[r2SCAN] CaIr6Al12 (space group R-3m): interband ε2 (0.5 eV) = 59, interband ε2 (0.75 eV) = 40, interband ε2 (1 eV) = 28, interband ε2 (1.25 eV) = 17, interband ε2 (1.5 eV) = 11, interband ε2 (2 eV) = 11
[r2SCAN] Bi3O3S (space group R-3): interband ε2 (3 eV) = 3.7, interband ε2 (5 eV) = 9.0
[r2SCAN] Nb2Rh4Zn3 (space group C2/m): interband ε2 (3 eV) = 23, interband ε2 (5 eV) = 9.8
[r2SCAN] Sr3Ag2Al4 (space group C2/m): interband ε2 (3 eV) = 8.1, interband ε2 (5 eV) = 3.4